Calculated properties

Within GGA-PBE, BaZrAl4Ge4 in P2/m is found to have a volume of 22 Å^3/atom.